DFT results

Zr4Ta4Se3S [I4mm]
functional: optB88-vdW
remark: doubtful: it includes the strain energy of another functional's geometry
formation energy from the elements: -0.88 eV atom⁻¹

Ta4GeSn3 [Cmmm]
functional: r²SCAN
formation energy from the elements: 0.26 eV atom⁻¹

Zn₄Hg₂S₃Se₃ [No. 156]
functional: DFT-LDA
formation energy from the elements: -0.58 eV atom⁻¹

ZnBaOTe [No. 186]
functional: SCAN+rVV10
formation energy from the elements: -1.83 eV atom⁻¹